Task: estimate the B3LYP-D4/C-PCM with no outer waters result for aqueous [Te(OH)3(H2O)2]⁺ (distorted square pyramidal, singlet).
Answer: shortest bond length from Te to hydroxide 1.956 Å, longest bond length from Te to hydroxide 1.966 Å, shortest bond length from Te to water 2.572 Å and longest bond length from Te to water 2.588 Å